Computed values

| Compound | System | Method | Remark | Adsorption energy (negative if bound) [eV] |
|---|---|---|---|---|
| HfCl₄ adsorbed on the hydroxylated (1̄11) surface of monoclinic HfO₂ carrying 2.3 terminal OH, 2.3 bridging OH and 2.3 H₂O per nm² | coverage 0.76 per nm², intact | HSE06-D3//r²SCAN+rVV10 | not checked against measurements; a bond of the surface opens | -3.01 |